Simulation summary

Q: What does DFT (PBEsol) give for PbTiS$_2$ (space group R-3m)?
A: The mean atomic volume is 21.3 Å^3/atom.

Q: What does DFT (r2SCAN) give for ordered Na$_{0.5}$Li$_{2.5}$As (space group R-3m)?
A: The ΔH$_f$ is -0.75 eV/atom.